[r²SCAN-D4//ωB97X-D3(BJ)] SiF2⁺ formation from gas-phase SiOF2 (e⁻ + SiOF2 → SiF2⁺ + O + 2e⁻) (remark: not checked against measurements): 0 K thermochemical threshold energy = 15.86 eV
[CCSD(T)//ωB97X-D3(BJ)] (CH2SiH3)2(g) + e⁻ → CH2SiH3⁻(g) + CH2SiH3(g), parent molecule: 1,4-disilabutane (remark: not checked against measurements): 0 K thermochemical threshold energy = 2.50 eV
[ωB97M-V//ωB97X-D3(BJ)] fragmentation of an isolated Ir(CO)2(NO) molecule into Ir(CO)(NO)⁻ and CO upon electron attachment (remark: not checked against measurements; spin-contaminated): 0 K thermochemical threshold energy = 0.09 eV
[ωB97M-V//ωB97X-D3(BJ)] gas-phase dissociative ionization e⁻ + IrMeCl2 → IrCl2 + CH3⁺ + 2 e⁻ (remark: not checked against measurements): 0 K thermochemical threshold energy = 11.98 eV
[PBE0-D3(BJ)//ωB97X-D3(BJ)] H-loss channel forming SiH(CF3)⁻ in DEA to gaseous SiH2(CF3) (remark: not checked against measurements): 0 K thermochemical threshold energy = 1.05 eV
[ωB97M-V//ωB97X-D3(BJ)] dissociative electron attachment to gas-phase CH3 yielding H⁻ and CH2 (remark: not checked against measurements): 0 K thermochemical threshold energy = 3.95 eV
[r²SCAN-D4//ωB97X-D3(BJ)] gas-phase ion-pair formation e⁻ + HfF4(OMe2) → HfF3(OMe2)⁺ + F⁻ + e⁻ (remark: not checked against measurements): 0 K thermochemical threshold energy = 9.34 eV
[CCSD(T)//ωB97X-D3(BJ)] ZrH2⁺ formation from gas-phase ZrH2Cl (e⁻ + ZrH2Cl → ZrH2⁺ + Cl + 2e⁻) (remark: not checked against measurements; a structure keeps a stray imaginary mode): 0 K thermochemical threshold energy = 12.37 eV
[PBE0-D3(BJ)//ωB97X-D3(BJ)] dissociative electron ionisation of isolated Co(CO)2(NO)(PH3) (products: Co(CO)2(NO), PH3⁺, 2 e⁻) (remark: not checked against measurements): 0 K thermochemical threshold energy = 10.96 eV
[PBE0-D3(BJ)//ωB97X-D3(BJ)] gas-phase ion-pair formation e⁻ + MoCp(CO)2 → MoCp(CO)⁻ + CO⁺ + e⁻ (remark: not checked against measurements; a ground state's spin is unsure): 0 K thermochemical threshold energy = 15.42 eV
[PBE0-D3(BJ)//ωB97X-D3(BJ)] reaction PO2H(g) + e⁻ → P(O)H⁺(g) + O⁻(g) + e⁻ (remark: not checked against measurements): 0 K thermochemical threshold energy = 14.62 eV
[PBE0-D3(BJ)//ωB97X-D3(BJ)] gas-phase dissociative electron attachment e⁻ + MoPhCl5 → MoPhCl4 + Cl⁻ (remark: not checked against measurements): 0 K thermochemical threshold energy = -2.36 eV
[r²SCAN-D4//ωB97X-D3(BJ)] gas-phase dissociative ionization e⁻ + GeMe3(NHMe) → GeMe2(NHMe)⁺ + CH3 + 2 e⁻ (remark: not checked against measurements): 0 K thermochemical threshold energy = 8.86 eV
[CCSD(T)//ωB97X-D3(BJ)] Br-loss channel forming IrOBr2⁻ in DEA to gaseous IrOBr3 (remark: not checked against measurements; some of this molecule's thresholds have a large triples correction): 0 K thermochemical threshold energy = -1.08 eV
[PBE0-D3(BJ)//ωB97X-D3(BJ)] gas-phase dissociative electron attachment e⁻ + GeMe2(iPr) → GeMe(iPr) + CH3⁻ (remark: not checked against measurements): 0 K thermochemical threshold energy = 2.23 eV
[ωB97M-V//ωB97X-D3(BJ)] gas-phase dissociative electron attachment e⁻ + SnMe3(CH2SiMe3) → SnMe2(CH2SiMe3) + CH3⁻ (remark: not checked against measurements): 0 K thermochemical threshold energy = 2.93 eV
[r²SCAN-D4//ωB97X-D3(BJ)] reaction RuOI2(g) + e⁻ → RuI2⁺(g) + O⁻(g) + e⁻ (remark: not checked against measurements; a ground state's spin is unsure): 0 K thermochemical threshold energy = 11.78 eV
[r²SCAN-D4//ωB97X-D3(BJ)] appearance of O⁺ from gaseous PtOCl2 under electron impact (co-products: PtCl2 + 2 e⁻) (remark: not checked against measurements; a ground state's spin is unsure): 0 K thermochemical threshold energy = 16.62 eV
[r²SCAN-D4//ωB97X-D3(BJ)] gas-phase dissociative electron attachment e⁻ + Ta(NtBu)Br → TaBr + NtBu⁻ (remark: not checked against measurements; includes a large, rough spin-orbit shift; a ground state's spin is unsure): 0 K thermochemical threshold energy = 5.87 eV
[B2GP-PLYP-D3(BJ)//ωB97X-D3(BJ)] the gas-phase ion-pair formation e⁻ + Sb(NMe2)2 → Sb(NMe2)⁺ + NMe2⁻ + e⁻ (remark: not checked against measurements; spin-contaminated): 0 K thermochemical threshold energy = 8.48 eV
[ωB97M-V//ωB97X-D3(BJ)] gas-phase dissociative electron attachment e⁻ + GaHEt → GaEt + H⁻ (remark: not checked against measurements): 0 K thermochemical threshold energy = 0.86 eV
[r²SCAN-D4//ωB97X-D3(BJ)] the gas-phase dissociative electron attachment e⁻ + Sn(hmds) → Sn⁻ + hmds, hmds: bis(trimethylsilyl)amido (remark: not checked against measurements): 0 K thermochemical threshold energy = 1.74 eV
[PBE0-D3(BJ)//ωB97X-D3(BJ)] the gas-phase ion-pair formation e⁻ + GeMe2F2 → GeMe2F⁺ + F⁻ + e⁻ (remark: not checked against measurements): 0 K thermochemical threshold energy = 9.36 eV
[CCSD(T)//ωB97X-D3(BJ)] gas-phase dissociative electron attachment e⁻ + BMe2(O2CH) → BMe(O2CH)⁻ + CH3 (remark: not checked against measurements): 0 K thermochemical threshold energy = 2.69 eV
[r²SCAN-D4//ωB97X-D3(BJ)] appearance of I⁺ from gaseous AlI2 under electron impact (co-products: AlI + 2 e⁻) (remark: not checked against measurements): 0 K thermochemical threshold energy = 12.37 eV
[ωB97M-V//ωB97X-D3(BJ)] appearance of Cl⁺ from gaseous SiClI under electron impact (co-products: SiI + 2 e⁻) (remark: not checked against measurements): 0 K thermochemical threshold energy = 17.38 eV
[PBE0-D3(BJ)//ωB97X-D3(BJ)] reaction HfF(NH2)(g) + e⁻ → Hf(NH2)⁺(g) + F⁻(g) + e⁻ (remark: not checked against measurements; the spin-orbit correction may lower a closed shell slightly too much): 0 K thermochemical threshold energy = 9.74 eV
[r²SCAN-D4//ωB97X-D3(BJ)] the gas-phase dissociative ionization e⁻ + PH(NH2) → P(NH2)⁺ + H + 2 e⁻ (remark: not checked against measurements; a structure keeps a stray imaginary mode): 0 K thermochemical threshold energy = 10.77 eV
[B2GP-PLYP-D3(BJ)//ωB97X-D3(BJ)] appearance of Cl⁺ from gaseous MoF2Cl4 under electron impact (co-products: MoF2Cl3 + 2 e⁻) (remark: not checked against measurements): 0 K thermochemical threshold energy = 14.61 eV
[CCSD(T)//ωB97X-D3(BJ)] CaBr⁺ formation from gas-phase CaBr2 (e⁻ + CaBr2 → CaBr⁺ + Br + 2e⁻) (remark: not checked against measurements): 0 K thermochemical threshold energy = 10.41 eV
[PBE0-D3(BJ)//ωB97X-D3(BJ)] gas-phase dissociative electron attachment e⁻ + Te(iPr)Cl → Te(iPr) + Cl⁻ (remark: not checked against measurements; a structure keeps a stray imaginary mode): 0 K thermochemical threshold energy = -0.81 eV
[r²SCAN-D4//ωB97X-D3(BJ)] gas-phase dissociative electron attachment e⁻ + RuEt → Ru + C2H5⁻ (remark: not checked against measurements; a species has a lower, rearranged form; an atom's spin-orbit lowering may be too small): 0 K thermochemical threshold energy = 2.53 eV